Simulation summary

Q: What does HSE06 hybrid DFT give for an As vacancy near the interface of Al2O3 on cation-terminated In0.5Ga0.5As(001) (1.9 Å into the In0.5Ga0.5As from interface 2, the lower cation-terminated (001) face of In0.5Ga0.5As against Al2O3, at a site bonded to 2 Ga + 2 In) (remark: one site in one model; includes a wider rearrangement of the stack; the defect moves or rebonds away from this site; this method missed its lab check)?
A: The transition level above valence band of In0.5Ga0.5As (+3/+1) is 0.11 eV, the transition level below conduction band of In0.5Ga0.5As (+3/+1) is 0.41 eV, the transition level above valence band of amorphous Al2O3 (+3/+1) is 2.03 eV and the transition level below conduction band of amorphous Al2O3 (+3/+1) is 3.41 eV.

Task: estimate the ωB97M-V//ωB97X-D3(BJ) result for the breakup of the free negative ion MoSCl4⁻ into MoSCl3⁻ and Cl fragments (remark: not checked against measurements; unsure, as CCSD(T) disagrees).
Answer: dissociation energy at 0 K 3.00 eV